[DFT-LDA] Pb7Sn [No. 25]: electronic density of states near the Fermi level (within about 0.2 eV) = 0.182 states/eV per atom
[r²SCAN+rVV10] RuWSi [No. 216] (remark: doubtful): electronic density of states near the Fermi level (within about 0.2 eV) = 0.056 states/eV per atom
[GGA-PBE] B2 TiRh [Pm-3m]: electronic density of states near the Fermi level (within about 0.2 eV) = 1.437 states/eV per atom, mean Fermi velocity ⟨vF⟩ = 3.383 10⁵ m/s
[DFT-LDA] CuC2N2Te2 [No. 12]: electronic density of states near the Fermi level (within about 0.2 eV) = 0.128 states/eV per atom
[PW91] face-centered cubic rhodium: electronic density of states near the Fermi level (within about 0.2 eV) = 1.267 states/eV per atom, mean Fermi velocity ⟨vF⟩ = 6.233 10⁵ m/s
[r2SCAN meta-GGA] AlTl3 [No. 187], at 2 GPa (remark: doubtful): electronic density of states near the Fermi level (within about 0.2 eV) = 0.303 states/eV per atom
[revPBE] TaGe [No. 216]: electronic density of states near the Fermi level (within about 0.2 eV) = 0.862 states/eV per atom, mean Fermi velocity ⟨vF⟩ = 3.611 10⁵ m/s
[GGA-PBE] B2 YZn [No. 221]: electronic density of states near the Fermi level (within about 0.2 eV) = 1.128 states/eV per atom, mean Fermi velocity ⟨vF⟩ = 3.048 10⁵ m/s
[PBE+D3(BJ)] NaGaSeTe [R3m]: electronic density of states near the Fermi level (within about 0.2 eV) = 0.835 states/eV per atom, mean Fermi velocity ⟨vF⟩ = 3.602 10⁵ m/s
[DFT-LDA] Ni2GeSi [Pmn21] (remark: doubtful): electronic density of states near the Fermi level (within about 0.2 eV) = 0.256 states/eV per atom
[AM05] L11 AgPt [No. 166]: electronic density of states near the Fermi level (within about 0.2 eV) = 0.388 states/eV per atom, mean Fermi velocity ⟨vF⟩ = 8.541 10⁵ m/s
[TPSS] IrTiSi2 [No. 11]: electronic density of states near the Fermi level (within about 0.2 eV) = 0.526 states/eV per atom